IM2 (aqueous Si–Ge cleavage by HF$_{2}$⁻, Si(GeH$_{3}$)(OH)$_{2}$-GeH$_{3}$ cluster model of SiGe), 6 further explicit waters, etchant at 1 mol/L, associative path; at this point: with the bond broken and a new group on the center by ωB97M-V/SMD//B3LYP-D4 -> central Si atomic charge (IAO) 1.60 e, leaving Ge atom charge (IAO) -0.35 e, Wiberg bond index of the newly formed Si–F bond 0.61